Calculated properties

CCSD(T)//ωB97X-D3(BJ) predicts that gas-phase abstraction from B(CH3)3 by atomic bromine to form B(CH2)(CH3)2 and HBr has a Δ_rH(298 K) of 35.0 kJ mol⁻¹.
rev-vdW-DF2 predicts that the band of the C-H stretch of CH2 bonded to two C (mixed with the symmetric C-H stretch of CH2 bonded to two C; one mode per cell) at the reacting site after the step O-H* + Ir(EtCp)(cod) → O-Ir(cod)* + EtCpH (cod = 1,5-cyclooctadiene) on (101)-oriented alpha-cristobalite SiO2 with 4.9 Q3 Si-OH surface sites per nm² (computational cell 1.6 nm² in area) (remark: the product may have lower forms) has a mean bond length ⟨r⟩ of the stretching bonds of 1.108 Å.